DFT results

- gaseous NbI, name: niobium monoiodide: ωB97M-V//ωB97X-D3(BJ) (remark: not checked against measurements; probably a little low, as the bonds to iodine come out too short) vertical electron affinity 1.09 eV
- gaseous AlClBr2, name: dibromochloroaluminium: B2GP-PLYP-D3(BJ)//ωB97X-D3(BJ) (remark: not checked against measurements) vertical electron affinity 0.21 eV, adiabatic electron affinity 1.44 eV, anion vertical detachment energy 2.64 eV
- gaseous CdO, name: cadmium monoxide: r2SCAN-D4//ωB97X-D3(BJ) (remark: not checked against measurements; not a one-electron transition, so may not be a spectrum's first strong band; the neutral has a lower form) vertical electron affinity 2.13 eV
- gaseous WO, name: tungsten monoxide: ωB97M-V//ωB97X-D3(BJ) (remark: not checked against measurements; includes a large, rough spin-orbit shift; a ground state's spin is unsure) vertical electron affinity 0.90 eV, adiabatic electron affinity 0.99 eV
- gaseous TiI4, name: titanium tetraiodide: B2GP-PLYP-D3(BJ)//ωB97X-D3(BJ) (remark: not checked against measurements; probably a little low, as the bonds to iodine come out too short) vertical electron affinity 2.05 eV, anion vertical detachment energy 2.55 eV
- gaseous Ni(EtCp)2, name: bis(ethylcyclopentadienyl)nickel: ωB97M-V//ωB97X-D3(BJ) (remark: not checked against measurements) vertical electron affinity 0.08 eV, adiabatic electron affinity (the anion is rearranged) 0.62 eV, anion vertical detachment energy (the anion is rearranged) 1.69 eV
- gaseous Co(allyl)(CO), name: (allyl)(carbonyl)cobalt: ωB97M-V//ωB97X-D3(BJ) (remark: not checked against measurements) vertical electron affinity 0.49 eV, adiabatic electron affinity 0.98 eV
- gaseous RhOI2, name: diiodooxorhodium: B2GP-PLYP-D3(BJ)//ωB97X-D3(BJ) (remark: not checked against measurements; probably a little low, as the bonds to iodine come out too short) vertical electron affinity 2.63 eV
- gaseous NbO(NH2), name: amidooxoniobium: ωB97M-V//ωB97X-D3(BJ) (remark: not checked against measurements; spin-contaminated) vertical electron affinity 0.87 eV
- gaseous Si(SiH3)F, name: fluoro(silyl)silicon: r2SCAN-D4//ωB97X-D3(BJ) (remark: not checked against measurements) vertical electron affinity 1.36 eV, adiabatic electron affinity 1.54 eV, anion vertical detachment energy 1.68 eV
- gaseous W(CO)(N2), name: carbonyl(dinitrogen)tungsten: r2SCAN-D4//ωB97X-D3(BJ) (remark: not checked against measurements; a ground state's spin is unsure; an electronic state is unsure; lacks the spin-orbit correction; not a one-electron transition, so may not be a spectrum's first strong band) vertical electron affinity 1.32 eV
- gaseous RuI2(CO)3, name: tricarbonyldiiodoruthenium: B2GP-PLYP-D3(BJ)//ωB97X-D3(BJ) (remark: not checked against measurements; probably a little low, as the bonds to iodine come out too short) vertical electron affinity 2.53 eV, anion vertical detachment energy 3.18 eV
- gaseous ReF6, name: rhenium hexafluoride: CCSD(T)//ωB97X-D3(BJ) (remark: not checked against measurements) vertical electron affinity 4.09 eV, adiabatic electron affinity 4.51 eV
- gaseous SnI, name: tin monoiodide: ωB97M-V//ωB97X-D3(BJ) (remark: not checked against measurements; probably a little low, as the bonds to iodine come out too short) vertical electron affinity 1.29 eV, anion vertical detachment energy 1.51 eV
- gaseous (CF3CO)2O, name: trifluoroacetic anhydride: r2SCAN-D4//ωB97X-D3(BJ) (remark: not checked against measurements) vertical electron affinity 0.89 eV, anion vertical detachment energy 2.78 eV
- gaseous TiCl2Br2, name: dibromodichlorotitanium: ωB97M-V//ωB97X-D3(BJ) (remark: not checked against measurements; unsure, as CCSD(T) disagrees) vertical electron affinity 2.65 eV, adiabatic electron affinity 3.21 eV, anion vertical detachment energy 3.61 eV
- gaseous Rh(CO)(NO), name: carbonyl(nitrosyl)rhodium: CCSD(T)//ωB97X-D3(BJ) (remark: not checked against measurements) vertical electron affinity 0.58 eV, adiabatic electron affinity 0.96 eV, anion vertical detachment energy 1.56 eV
- gaseous MnO(OH)2, name: dihydroxooxomanganese: B2GP-PLYP-D3(BJ)//ωB97X-D3(BJ) (remark: not checked against measurements; the double hybrid and the other functionals disagree; spin-contaminated) vertical electron affinity 2.09 eV
- gaseous InClI2, name: chlorodiiodoindium: PBE0-D3(BJ)//ωB97X-D3(BJ) (remark: not checked against measurements; probably a little low, as the bonds to iodine come out too short) vertical electron affinity 1.26 eV, anion vertical detachment energy 3.17 eV
- gaseous YCl2I, name: dichloroiodoyttrium: B2GP-PLYP-D3(BJ)//ωB97X-D3(BJ) (remark: not checked against measurements; probably a little low, as the bonds to iodine come out too short) vertical electron affinity 1.47 eV, anion vertical detachment energy 1.72 eV
- gaseous MoO(NH2), name: amidooxomolybdenum: B2GP-PLYP-D3(BJ)//ωB97X-D3(BJ) (remark: not checked against measurements; spin-contaminated) vertical electron affinity 0.72 eV, adiabatic electron affinity 0.82 eV, anion vertical detachment energy 0.79 eV
- gaseous CoCl(CO), name: carbonylchlorocobalt: PBE0-D3(BJ)//ωB97X-D3(BJ) (remark: not checked against measurements; the double hybrid and the other functionals disagree) vertical electron affinity 1.39 eV
- gaseous AsOI, name: iodooxoarsenic: CCSD(T)//ωB97X-D3(BJ) (remark: not checked against measurements; probably a little low, as the bonds to iodine come out too short) vertical electron affinity 1.57 eV, anion vertical detachment energy 1.98 eV
- gaseous CrBr4, name: chromium tetrabromide: r2SCAN-D4//ωB97X-D3(BJ) (remark: not checked against measurements) vertical electron affinity 3.01 eV, adiabatic electron affinity 3.62 eV, anion vertical detachment energy 4.04 eV